Computed values

Within ωB97M-V//ωB97X-D3(BJ), the reactant complex of the gas-phase reaction MoH2Cp2 + SiH(OSiH3)3 → MoH(Si(OSiH3)3)Cp2 + H2 (singlet; second reactant: a molecular model of a hydride; surface modeled: silica) (remark: not checked against measurements) is found to have an enthalpy change from the free reactants at 298 K of -31.8 kJ/mol. Within HSE06 ΔSCF on r²SCAN+rVV10 geometries, a surface Zr atom (bonded to 6 O, and to N of the adsorbate; 1.5 Å below the adsorbate-free surface's top heavy atom) beside the adsorbed product of the step O-Hf(NEtMe)3* + H2O → O-Hf(NEtMe)2(OH)* + HNEtMe (earlier: Hf(NEtMe)4 binds at O-H and loses NEtMe as HNEtMe) on hydroxylated monoclinic ZrO$_{2}$ (-111) facet with 4.5 μ-OH groups per nm² (adsorbed at an areal density of 0.75/nm²) (remark: its lab check passed, but had no case like this; the product may have lower forms; less sure for a transition metal in a compound) is found to have a ΔBE(Zr 3d5/2) vs. the substrate peak of -0.03 eV. the vapor-phase protolysis MoOF$_{4}$ + CH$_{3}$CH(CH$_{3}$)OH -> MoO(CH$_{3}$CH(CH$_{3}$)O)F$_{3}$ + HF was studied in PBE0-D3(BJ)//ωB97X-D3(BJ) (remark: the same calculation in ωB97M-V missed its lab check on transition metals' reaction enthalpies), where its enthalpy of reaction at 298 K equals -15.6 kJ/mol. An O atom (neighbours Zn at 1.96 Å (which has 4 O), In at 2.17 Å (6 O), In at 2.20 Å (6 O), In at 2.22 Å (6 O)) in amorphous phase of In-Ga-Zn-O with 2:1:3 cation stoichiometry (no defects, quench #1, broadening = 1 eV, energy calibrated to expt. ZnO peak) was studied in LAK with a full core hole on r²SCAN geometries (remark: not checked against measurements; a learned potential made the glass), where its peak absorption cross section at the oxygen K edge (1st peak out of 3) equals 1.17 Mb, its σ$_{abs}$ at O K-edge peak 2 of 3 equals 0.83 Mb and its O K-edge absorption cross section at the 3rd of 3 peaks equals 0.39 Mb. An O atom (neighbours Ga at 1.81 Å (which has 4 O), Ga at 1.83 Å (4 O), Zn at 2.08 Å (5 O); 2.68 Å from the defect) at an O vacancy (charge 0; the missing O was bonded to 3 Ga; nearest metals Ga at 1.6 Å, Ga at 1.7 Å, Ga at 2.3 Å, Ga at 3.2 Å and Ga at 3.3 Å) in a-GaZnO (Ga:Zn = 5:1) was studied in r2SCAN (remark: not checked against measurements; a learned potential made the glass; includes a lasting rearrangement of the glass; with the core hole its sign may differ), where its O 1s binding energy shift in the initial-state approximation, relative to the O mean in the pristine film equals -0.20 eV and its initial-state contribution to the O 1s binding energy shift, referenced to the same atom with no defect present equals -0.28 eV. the reaction Ta((CH3)3CN)(N(CH3)2)(NH3)* → Ta((CH3)3CN)(N(CH3)2)(NH2)* + H* on N-terminated ε-TaN(10-11) was studied in harmonic transition-state theory on RPBE//rev-vdW-DF2, where its base-10 logarithm of the forward reaction rate constant in s⁻¹ at 200 °C equals 8.0, its base-10 logarithm of the forward reaction rate constant in s⁻¹ at 300 °C equals 8.8, its base-10 logarithm of the forward reaction rate constant in s⁻¹ at 400 °C equals 9.4 and its log10 of the reverse rate constant in s⁻¹ at 300 °C, per site at unit coverages equals -4.9. The complex formed by the Cu interstitial and Y replacing Hf ($\mathrm{Cu_{i}}$–$\mathrm{Y_{Hf}}$) in monoclinic HfO$_{2}$ (charge +1, spin 1/2, about C1 symmetry, nucleus: Cu with 4 O at 1.90 to 1.92 Å and 2 Hf at 2.55 Å, part of the defect and with the most spin) was studied in DD-PBE0 on HSE06 geometries (remark: not checked against measurements), where its ⁶³Cu quadrupole coupling constant C$_{Q}$ equals 13.9 MHz. The complex formed by Zn replacing In and N replacing O ($\mathrm{Zn_{In}}$–$\mathrm{N_{O}}$) in bixbyite In$_{2}$O$_{3}$ (C1-symmetric defect with net charge +4) was studied in HSE06 at r²SCAN's lattice (remark: the defect has a further local mode, which wasn't calculated), where its average N–O bond length over 2 bonds to the defect N equals 1.232 Å. The reaction GaCl3(g) → GaCl2* + Cl* (dissociative adsorption; GaCl2 goes to the Al atom and Cl to the N atom) at two bonded surface atoms (bare Al and bare N) on clean AlN(11-20) (1.07 nm² cell) was studied in rev-vdW-DF2//r²SCAN+rVV10 (remark: r2SCAN+rVV10 missed its lab check on barriers), where its ΔE‡ relative to the adsorbed reactants equals 2.47 eV and its energy of the transition state with respect to the infinitely separated reactants equals -0.76 eV. Within LC-ωPBE-D3(BJ)/SMD//B3LYP-D4, the aqueous cleavage of the Si-O bond of Si(OH)3-OB(OH)3⁻ (a cluster model of borosilicate glass) by HF with HCl (3 further explicit waters, etchant at 1 mol/L, its parts already together, associative path) (remark: this method missed its lab check; in ωB97M-V/SMD it lies below a neighboring minimum, so is no barrier from that side) is found to have a ΔG(separated reactants → TS2) at 25 °C (H transfer) of -7.2 kJ/mol and a fourth transition-state free energy with respect to infinitely separated reactants (hydrogen transfer, 25 °C) of -7.8 kJ/mol. A C atom (in C2H5Zn; bonded to 2 H, C and Zn) of the adsorbed product of the step C-H* + ZnEt2 → C-ZnEt* + C2H6 on diamond(111), with one H on each top C atom (coverage 1.14 per nm²) was studied in HSE06 ΔSCF on r²SCAN+rVV10 geometries (remark: not checked against measurements; the product may have lower forms), where its CLS of C 1s relative to C bonded to 2 H, C and Zn in diethylzinc vapour equals -1.53 eV. Within r2SCAN, an O atom (bonded to 1 In, 1 Ga and 1 Zn; to 1 In, 1 Ga and 2 Zn without the defect; 1.81 Å from the defect) at interstitial H (charge -1; as a hydroxyl; nearest metals Zn at 2.5 Å, Zn at 2.5 Å, Zn at 2.7 Å, Ga at 2.8 Å and In at 3.1 Å) in amorphous phase of In-Ga-Zn-O with 1:1:2 cation stoichiometry (remark: such values missed their lab check; a learned potential made the glass; it may ionize in a larger cell; metals trap two of the electrons, and in HSE06 such forms are almost never as stable as charge +1; includes a lasting rearrangement of the glass) is found to have a NQCC C_Q for ¹⁷O of 3.79 MHz and a quadrupolar asymmetry of 0.59. Li on Ga's site next to Si on Ga's site in wurtzite GaN (P63mc) (charge 0, Cs symmetry, local vibrational mode: the 2nd highest of 11, mostly of atoms other than the defect's Si and Li) was studied in r2SCAN (remark: may lie within the host's longitudinal optical band), where its proportion of the vibrational mode's kinetic energy carried by an N neighbour 1.79 Å away from the Si of the defect (greatest share of 3 such neighbours) equals 0.30, its KE(N)/KE(mode) for N at 1.79 Å from defect Si (2nd highest ratio of 3 such atoms) equals 0.25, its fraction of the mode's kinetic energy on an N atom 1.79 Å from the defect's Si (3rd largest fraction among 3 such atoms) equals 0.10, its mode kinetic energy fraction on the defect Si equals 0.08, its fractional contribution to the mode's kinetic energy from the larger contributor of 2 nitrogen atoms 1.97 Å from the defect's lithium equals 0.05 and its kinetic energy distribution (KED) fraction for the more weakly contributing of 2 N atoms located 1.97 Å from the defect Li equals 0.04. Within PBEsol on r²SCAN+rVV10 geometries, an unsupported (100) nanosheet comprising 6 cationic layers of orthorhombic Pbcn-Hf$_{0.5}$Zr$_{0.5}$O$_{2}$ (planes indexed in a 4.9 × 5.7 × 5.2 Å lattice, alternating hafnium and zirconium planes, 2 F replacing oxygen at each of 1 site(s) per 30 Å² per face) (remark: not checked against measurements) is found to have a surface energy (mean of both faces, relative to the crystal and free HF and H2O at 0 K) of 0.43 J m-2, an E$_{rel}$ w.r.t. bulk monoclinic P21/c, HF(g) and H$_{2}$O(g) at 0 K of 280.1 meV per cation, a bulk energy of the parent phase with respect to monoclinic P21/c bulk of 146.2 meV per cation and an absolute vacuum-level difference between the two surfaces of 0.00 eV. Within HSE06, the complex formed by Li replacing Ga and Fe replacing Ga ($\mathrm{Li_{Ga}}$–$\mathrm{Fe_{Ga}}$) in β-Ga$_{2}$O$_{3}$ (#12) (charge 0, spin 5/2, on the Ga site with 4 O at a mean 1.84 Å and the Ga site with 6 O at a mean 2.00 Å, about C1 symmetry, nucleus: Fe with 6 O at 1.73 to 2.11 Å, part of the defect and with the most spin) (remark: transition-metal guests' couplings missed their lab check; the orbital term is left out, and may be large) is found to have a principal value of A(⁵⁷Fe) closest to zero of -10.9 MHz, a ⁵⁷Fe hyperfine principal value of intermediate magnitude of -12.0 MHz, a largest-magnitude principal component of A(⁵⁷Fe) of -21.5 MHz and a core-electron contribution to the iron-57 contact hyperfine constant of -24.5 MHz. Within binary-encounter-Bethe (BEB) theory on G0W0 levels//ωB97X-D3(BJ), gaseous GaF3(OMe2) (name: (dimethyl ether)trifluorogallium) (remark: this method missed its lab check) is found to have a peak value of the total electron ionisation cross-section Q$_{ion}$ of 13.4 Å². the reactant complex of the gas-phase ligand exchange HfH2I2 + BH3 → HfH3I + BH2I (singlet) was studied in PBE0-D3(BJ)//ωB97X-D3(BJ) (remark: not checked against measurements), where its enthalpy change from the free reactants at 298 K equals -252.2 kJ/mol. Within r²SCAN+rVV10, a regular arsenic-arsenic bond near the interface of Al$_{2}$O$_{3}$ with the arsenic-terminated (001) face of GaAs (1.0 Å into the GaAs from interface 1, the upper As-terminated (001) face of GaAs against Al2O3, total charge 0, reaction: As-As + NH3 → As-NH2 + H-As) (remark: one path at one site in one model; the products have a lower arrangement; not checked against measurements) is found to have a reverse barrier of 0.05 eV and an energy of the final state relative to the initial state of 1.89 eV. Within r²SCAN-D4/SMD//B3LYP-D4, aqueous hydrolysis of the Si–O bond in the Ti silicate model cluster Si(OH)$_{3}$-OTi(OH)$_{3}$ with the assistance of H$_{3}$PO$_{4}$ (associative attack at 1 molar etchant, with 3 more water molecules included explicitly) (remark: this method missed its lab check; includes the metal's uptake of water; the metal may hold too few waters; forms with a further bridge, which can be much lower, were left out) is found to have a ΔG(separated reactants → reactant complex) at 25 °C of -30.8 kJ/mol, a ΔG$_{TS1}$ vs. isolated reactants (Si–O bond making plus 2 H transfers, T = 25 °C) of 36.7 kJ/mol, a free energy of the adduct intermediate relative to the isolated reactants at 25 °C of 34.0 kJ/mol, a Gibbs free energy of TS2 (Si–O bond cleavage) relative to the separated reactants at 25 °C of 53.0 kJ/mol and a ΔG of the product complex vs. separated reactants (25 °C) of -3.0 kJ/mol. Within RPBE//rev-vdW-DF2, the reaction AlCl3* → AlCl2* + Cl* on Al/Co-terminated CoAl(110) precovered with 14.3 Al per nm² (0.91 nm² cell) is found to have a transition-state energy relative to the adsorbed reactant of 0.13 eV and a transition-state energy relative to the gas-phase reactant of -1.49 eV. Within transition-state theory with Eckart tunneling on r²SCAN-D4//ωB97X-D3(BJ), the homogeneous gas-phase protolytic reaction between Pt(CH$_{3}$O)$_{2}$F$_{4}$ and CH$_{3}$OH producing Pt(CH$_{3}$O)$_{3}$F$_{3}$ and HF (remark: the same calculation in ωB97M-V missed its lab check on rates; strong spin-orbit coupling is left out) is found to have a log10 k$_{HPL}$ at 100 °C (k in cm³/molecule/s) of -24.8, a log10 k$_{HPL}$ at 200 °C (k in cm³/molecule/s) of -22.4, a log10 k$_{HPL}$ at 300 °C (k in cm³/molecule/s) of -20.8 and a log10 k$_{HPL}$ at 400 °C (k in cm³/molecule/s) of -19.7. antipolar o-ZrO$_{2}$ (Pbca) with 6.25% Nd cation substitution compensated by 1.56% vacancies on the O sublattice (0% biaxial strain relative to the polar phase's (001) plane, lowest-energy orientation for this phase, one Zr$_{30}$Nd$_{2}$O$_{63}$ SQS cell) was studied in PBEsol (remark: not checked against measurements; 4f levels left out), where its calculated band gap E$_{g}$ (counting any defect levels) equals 3.44 eV. A surface Cu atom (bonded to O, and to O of the adsorbate; 0.6 Å below the adsorbate-free surface's top heavy atom) beside reacted MeSO3H (split into CH3O3S (on Cu) and H (on O)) on bare Cu2O(111) (coverage 0.81 per nm²) was studied in r²SCAN ΔSCF on r²SCAN+rVV10 geometries (remark: its lab check passed, but had no case like this; another termination may be more stable; the surface is metastable, as it has a lower form; includes a rearrangement of the slab; other products may be lower; less sure for a transition metal in a compound), where its ΔBE(Cu 2p3/2) vs. the substrate peak equals 0.21 eV, its Cu 2p3/2 BE shift from the substrate line (initial-state part only) equals -0.14 eV and its final-state (screening) contribution to the Cu 2p3/2 binding energy shift from the substrate line equals 0.35 eV. the decomposition of surface-bound NH$_{3}$ to surface-bound NH$_{2}$ and H on Mo(110) with 3.6 coadsorbed PF$_{3}$ per nm² (slab cell with a surface area of 1.12 nm²) was studied in harmonic transition-state theory on r²SCAN+rVV10//rev-vdW-DF2 (remark: the same calculation in rev-vdW-DF2 missed its lab check on clean surfaces' barriers; any barrier to entering the layer is left out), where its log10 of the unblocked reaction probability per gas-surface encounter at 300 °C (no blocking by the layer) equals 0.0. scandium-doped HfO$_{2}$ in the polar Pca2_1 phase, Sc on 6.25% of cation sites with compensating V_O on 1.56% of O sites (+3% biaxially strained (001) film, disorder represented by a single Hf$_{30}$Sc$_{2}$O$_{63}$ SQS, concerted polarization flip via Pbcm as the oxygens pass between cations from one side of their plane to the other) was studied in r2SCAN (remark: the same calculation in r2SCAN+rVV10 missed its lab check; real films switch at far lower fields), where its intrinsic E$_{c}$ from the steepest slope of the path (forward) equals 18.3 MV/cm and its theoretical intrinsic coercivity from the steepest slope of the polarization-reversal path, backward equals 18.1 MV/cm. Within LC-ωPBE-D3(BJ)/SMD//B3LYP-D4, the aqueous cleavage of the Ge-Ge bond of GeH2(OH)-GeH3 (a cluster model of germanium) by water (helped by NH3) (3 further explicit waters, etchant at 1 mol/L, associative path) (remark: this method missed its lab check; in ωB97M-V/SMD it lies below a neighboring minimum, so is no barrier from that side) is found to have a ΔG at 25 °C from the separated reactants to the first transition state (Ge–O bond formation with hydrogen transfer) of 45.8 kJ/mol. Within r²SCAN+rVV10, the band of the rock of SiH2 bonded to two Si (one mode per cell) at the reacting site before the step H* + H* → H2(g) (with both atoms from the first of two neighbouring top atoms that aren't dimerised (SiH-H and SiH-H); each site atom also has an outer H) on H-covered Si(001)-2×1 (2.4 nm² cell) (remark: not checked against measurements; less sure, as it couples to atoms that were held) is found to have an IR intensity per cell with the field normal to the surface of 0.0 km/mol. An O atom (bonded to 2 Ga and 1 Zn at 1.84 to 2.14 Å) in amorphous phase of In-Ga-Zn-O with 1:2:1 cation stoichiometry (pristine structure from quench run 6) was studied in r²SCAN with semicore states (remark: such values missed their lab check; a learned potential made the glass; the sign means little, as η is near 1), where its NQCC C_Q for ¹⁷O equals -4.63 MHz. Bi segregant at the Σ11 (332)[1-10] STGB in fcc Cu (Cu substitutional site, 2.4 Å off the boundary plane, 1 solute/1.20 nm²) was studied in r2SCAN (remark: this method missed its lab check), where its solute segregation energy, referenced to a substitutional site in bulk Cu (negative values favour segregation) equals -0.26 eV. F on O's site next to a vacancy of O in θ-Al2O3 (C2/m) (charge 0, spin 1/2, on the O site with 3 Al at a mean 1.83 Å and the O site with 3 Al at a mean 1.79 Å, about C1 symmetry, nucleus: O with 4 Al at 1.84 to 2.00 Å, 3.21 Å from the atom with the most spin) was studied in HSE06, where its ¹⁷O isotropic hyperfine coupling constant equals -33.2 MHz, its ¹⁷O dipolar hyperfine coupling T (A∥ = a$_{iso}$ + 2T) equals -3.33 MHz, its electric quadrupole interaction constant eQV_zz/h of O-17 equals -0.72 MHz, its η$_{EFG}$ equals 0.36, its local spin population from Voronoi analysis equals 0.026 electrons and its site-projected net spin of s character (PAW sphere) equals 0.004 electrons. the Cu(111)/Si-terminated 3C-SiC(111) coincidence interface containing F (0.72 nm² of interface per solute atom, surface cell ratio 13:9, relative rotation 13.9°, residual SiC strain -1.4% / -1.4%) was studied in r2SCAN (remark: not checked against measurements; an idealized interface, with no sites tried inside the SiC; the conductor would break within itself first), where its E$_{seg}$^FS, solute from a bulk substitutional site in Cu to the Cu fracture surface (negative = binding) equals -2.42 eV. Within r2SCAN, the complex formed by N on a lattice site and N on a lattice site ($\mathrm{N_{Ge}}$–$\mathrm{N_{Ge}}$) in Ge-I (lowest-energy structure taken separately for each charge) is found to have a lowest principal value of the force dipole tensor at defect charge q = 0 (positive when it dilates the crystal) of -26.4 eV, a P$_{2}$ (q = 0), elastic dipole tensor eigenvalue with P$_{1}$ ≤ P$_{2}$ ≤ P$_{3}$ (positive for expansion) of -26.4 eV and a largest eigenvalue of the defect force-dipole tensor at charge 0 (positive when the defect expands the lattice) of 2.1 eV.